Task: estimate the rev-vdW-DF2//r2SCAN+rVV10 result for the etch step (*O)2Si(OH)2 + HF(g) → (*O)SiF(OH)2 + *OH (HF breaking the Si-O back bond) on α-quartz SiO$_2$(0001) with 9.7 OH per nm², all in geminal Si(OH)2 pairs (1.44 nm² surface cell) (remark: r2SCAN+rVV10 missed its lab check on barriers).
Answer: activation barrier relative to the adsorbed state 1.60 eV, ΔE$_{TS}$ (relative to the separated reactants) 1.05 eV and activation energy of the reverse reaction 0.94 eV

Q: What does RPBE//r2SCAN+rVV10 give for the etch step (*Ge)3GeH + HCl(g) → (*Ge)3GeCl + H2(g) (HCl replacing H) on H-terminated Ge(111) (one H per surface Ge atom) (1.25 nm² surface cell) (remark: r2SCAN+rVV10 missed its lab check on barriers)?
A: The activation barrier relative to the adsorbed reactants is 1.33 eV, the ΔE$_{TS}$ vs. isolated reactants is 1.36 eV, the backward barrier from the surface-bound products is 1.92 eV and the overall activation barrier including desorption (largest uphill energy difference from any state to a later one) is 1.36 eV.

Task: estimate the ωB97M-V//r2SCAN+rVV10 result for the reaction N-H* + SiMe3(NHSiMe3) → N-SiMe3* + SiMe3(NH2) (SiMe3(NHSiMe3) = hexamethyldisilazane) on a-Si$_3$N$_4$ surface bearing 4.3 NH$_2$ groups and 4.3 NH groups per nm² (1.16 nm² supercell) (remark: r2SCAN+rVV10 missed its lab check on barriers; its edge-sharing tetrahedra may be unusually reactive; one patch of a glass that a learned potential made; the slab has a lower form).
Answer: activation energy from the adsorbed state 1.87 eV and saddle-point energy relative to the isolated reactants 0.98 eV

Task: estimate the HSE06-D3(BJ)//r2SCAN+rVV10 with a ωB97M-V cluster correction result for the etch step (*C)3SiH + H2O(g) + H2O(g) → (*C)3Si(OH) + H2(g) + H2O(g) (H2O replacing H, with a second H2O as the proton's relay) on H/4H-SiC(0001) at a coverage of one H on every surface Si site (0.98 nm² surface cell) (remark: r2SCAN+rVV10 missed its lab check on barriers; on the hexagonally stacked one of this polytype's two terraces).
Answer: activation barrier relative to the adsorbed reactants 1.48 eV, ΔE$_{TS}$ vs. isolated reactants 1.03 eV and backward barrier from the surface-bound products 2.24 eV

Task: estimate the optB88-vdW//r2SCAN+rVV10 result for the reaction [C5H7O2]* + Mo(NtBu)2(NMe2)2 → NMe2* + [C5H7O2]Mo(NtBu)2(NMe2)* (Mo(NtBu)2(NMe2)2 = bis(tert-butylimido)bis(dimethylamido)molybdenum) at a full inhibitor layer of acetylacetone (enol) (bound by Hacac → C5H7O2* + ½ H2; 3.4 per nm²) on pristine (100) surface of TiN (1.78 nm² supercell) (remark: not checked against measurements; from a constrained structure, not a true saddle; its electronic state is in doubt).
Answer: activation energy from the adsorbed state 5.32 eV

Q: What does optB88-vdW//r2SCAN+rVV10 give for the reaction Ru(dmbd)(CO)3 → Ru(dmbd)(CO)2* + CO* (Ru(dmbd)(CO)3 = tricarbonyl(2,3-dimethylbutadiene)ruthenium) on bare (110) face of tungsten (1.13 nm² supercell) (remark: r2SCAN+rVV10 missed its lab check on barriers)?
A: The activation energy from the adsorbed state is 0.41 eV and the saddle-point energy relative to the isolated reactants is -4.33 eV.

Task: estimate the HSE06-D3(BJ)//r2SCAN+rVV10 result for the reaction In (second layer) + Ge (top layer) → In (top layer) + Ge (second layer) (direct exchange between the top two layers; the two bonded atoms swap places directly, with no adatom or vacancy to help) on clean Ge(001)-(2×1) (2.56 nm² surface cell) (remark: not checked against measurements; its electronic state is in doubt).
Answer: barrier height with respect to an intermediate 0.94 eV, activation energy of the reverse reaction 1.42 eV and overall activation energy, largest rise from any state to a later one 0.97 eV

Q: What does rev-vdW-DF2//r2SCAN+rVV10 give for the reaction Si2H6 → SiH2(SiH3)* + H* (opening one of the surface's Si-Ge bonds) on Si0.5Ge0.5(100)-(2×1), with one Cl on each dimer atom (1.22 nm² cell) (remark: r2SCAN+rVV10 missed its lab check on barriers; a lower path may exist; a lower, reacted state exists; one random arrangement of the alloy)?
A: The activation energy from the adsorbed state is 1.75 eV.